crystal & space group & case & theory & result \\
\hline
intermetallic CaAgZn & C2/m, no. 12 & (31$\bar{2}$) facet & r2SCAN & work function Φ 3.3 eV \\
intermetallic BaHg$_2$Sn$_2$ & C2/m, no. 12 & - & r2SCAN & E$_f$ -0.5 eV/atom \\
intermetallic TiPd$_2$Al$_3$ & P4/mmm, no. 123 & (110) facet & r2SCAN & work function Φ 4.6 eV \\
BeCu$_2$GeSe$_4$ & I$\bar{4}$, no. 82 & bands: hse06, direction: fastest, kelvin: 300, field: 100, length: 50 & ensemble Monte Carlo (on r2SCAN's valleys corrected by HSE06) & Monte Carlo electron mobility along the field 460 cm² V⁻¹ s⁻¹ \\
Ti4SiC2 & Cmcm & - & r2SCAN & average interband ε$_2$ from 800 to 2500 nm 27.7; spectrally averaged (700–1350 nm) volume-normalised absorption of a small nanosphere in water 6.4 μm² per μm³; spectrally averaged (400–700 nm) volume-normalised absorption of a small nanosphere in water 11.7 μm² per μm³ \\
InCdAsS & R3m, no. 160 & - & r2SCAN+rVV10 & κ$_L$ along a at 300 K (BTE, r2SCAN) 12.71 W m⁻¹ K⁻¹; r2SCAN lattice thermal conductivity κ$_L$ in the b direction at 300 K from the phonon Boltzmann equation 12.71 W m⁻¹ K⁻¹; c-axis κ$_{lat}$ at 300 K from first-principles Boltzmann transport (r²SCAN) 12.68 W m⁻¹ K⁻¹; Λ$_{50}$ at 300 K (phonon BTE, r2SCAN) 174.0 nm; average LTC at 300 K excluding isotope scattering, from r2SCAN Boltzmann transport calculations 12.96 W m⁻¹ K⁻¹; four-phonon contribution to the total scattering rate of heat-carrying phonons at 300 K (BTE, r2SCAN) 30.0 % \\
CdCu$_2$SiTe$_2$Se$_2$ & C2, no. 5 & temperature: 300 & r2SCAN & c-axis κ$_{lat}$ at 300 K from first-principles Boltzmann transport (r²SCAN) 3.63 W m⁻¹ K⁻¹ \\
intermetallic LaIn$_3$ & Pm$\bar{3}$m, no. 221 & (111) facet & r2SCAN & work function Φ 3.6 eV \\